formula & case & functional & remark & In-Br distance at the transition state (a bond that the reaction forms) [Å] & As-H distance at the transition state (a bond that the reaction forms) [Å] & scissile Br–H bond length in the transition structure [Å] & As···In distance in the TS, shorter of the two bonds that break [Å] & As-In bond length at the saddle point, longer of two broken bonds [Å] \\
\hline
bare InAs(110) & etch step *In + *AsH2 + HBr(g) → *In-Br + AsH3(g) (HBr turning AsH2 into AsH3; once the site has reacted with 2 HBr), 1.57 nm² cell & r2SCAN+rVV10 & the saddle covers only a later part of the step & 2.83 & 2.37 & 1.48 & 2.69 & 3.49 \\